monoclinic Cs$_{2}$InGaTe$_{4}$ (C2/c), temperature: 300
functional: Boltzmann equation in r2SCAN+rVV10
average κ$_{L}$ at 300 K (BTE, r2SCAN): 0.27 W m-1 K-1
r2SCAN BTE phonon thermal conductivity κ$_{ph}$ in the direction of poorest heat conduction at 300 K: 0.19 W m-1 K-1
max/min LTC anisotropy at 300 K (DFT-r2SCAN + BTE): 1.67
mean relative phonon linewidth at 300 K (dispersion-corrected r2SCAN): 6.1 %
relative coherence contribution to the lattice thermal conductivity at 300 K (dispersion-corrected r2SCAN): 45 %

Li2Ca8O9 (R-3m), temperature: 300, grain: 20
functional: Boltzmann equation in r2SCAN
average κ$_{L}$ at 300 K (BTE, r2SCAN): 12.92 W m-1 K-1
r2SCAN BTE phonon thermal conductivity κ$_{ph}$ in the direction of poorest heat conduction at 300 K: 10.62 W m-1 K-1
max/min LTC anisotropy at 300 K (DFT-r2SCAN + BTE): 1.33
average relative linewidth ⟨Γ/ω⟩ at 300 K from the r2SCAN phonon Boltzmann equation: 1.98 %
coherence fraction κ$_{C}$/(κ$_{P}$ + κ$_{C}$) at 300 K from r2SCAN BTE calculations: 6.94 %
direction-averaged κ$_{L}$ (r2SCAN, 300 K, 20 nm grains): 6.2 W m-1 K-1